Simulation summary

According to DFT-r2SCAN, a manganese substitutional on nickel in Fe<sub>2</sub>NNiZn (space group P4/mmm, tetragonal) (25% Mn doping) has a unit cell dimension a of 3.775 Å, a c of 3.850 Å, an average distance from the dopant site to its 2 nearest neighbors of 1.982 Å and a ΔV<sub>atom</sub>/V<sub>atom</sub> of 1.464 %.

According to DFT-PBEsol, In3NPSb (space group Cm) has a unit cell dimension a of 6.954 Å, a b-axis lattice constant of 4.036 Å, a c of 10.43 Å, a calculated density of 5.797 g/cc, a mean distance to the closest neighbouring atom of 2.403 Å and an average distance from P to its 4 nearest neighbors of 2.511 Å.